Computed values

crystal & symmetry & method & result \\
\hline
Ag2CeK2Se4 & C2/m, monoclinic & r²SCAN+rVV10 & distance to the next valence band 0.40 eV \\
AuFeKI5 & C2/c, monoclinic & r²SCAN+U+rVV10 & energy above hull 88 meV/atom; density 4.81 g/cm³; formation energy with spin-orbit coupling -0.510 eV/atom \\